At the HSE level, a rhenium substitutional on molybdenum (Re_Mo) in TiMo2AlC2 MAX phase (1 in 16) shows a density of states within about 0.4 eV of the Fermi level of 0.341 states/eV per atom.

According to MACE-MPA-0 (machine-learned potential), La3Ag2 in Fmmm, no. 69 has a bulk modulus of 36 GPa.

According to GGA-PBEsol, a (001)-oriented surface of Y2Pt in Pnma, no. 62 (4.4 Å film) has a surface energy of 0.86 J/m².

At the HSE level, Sr4Zn4BiAs3F4 in I4mm shows a calculated band gap of 1.19 eV.

According to GGA-PBEsol, the (001) surface of Ti4In2C in I41/amd (6.4 Å film) has a work function of 3.90 eV.

At the r²SCAN level, a neutral platinum-on-rhodium antisite (Pt_Rh) in Mg3RhPt2In3 in P31m, no. 157 (54-atom cell) shows a density of states within about 0.4 eV of the Fermi level of 0.408 states/eV per atom.

According to GGA-PBEsol, Zr3Sn in Pm-3m, no. 221 has a density of states within about 0.4 eV of the Fermi level of 1.215 states/eV per atom.

According to HLE16, a (11-20)-oriented surface of FrKCl2 in R-3m, no. 166 (11.7 Å film) has an electron affinity of 1.40 eV.

According to OFR2, a neutral interstitial carbon atom (C_i) in Pd3AgZn in C2/m, no. 12 (30-atom cell, from the pure elements) (remark: doubtful: it includes the strain energy of another functional's geometry) has a defect formation energy of 1.52 eV.

According to HSE, the (010) surface of SrCuCo2F8 in Cmmm (10.8 Å film) has a largest spin moment on one atom of 2.731 μB.

According to HSE, a (100)-oriented surface of FrRb4H5 in Immm, no. 71 (6.4 Å film) has a surface energy of 0.26 J/m².

At the HSE level, RbAg3Te2 in C2/m, no. 12 shows a volume of 38.4 Å³ per atom.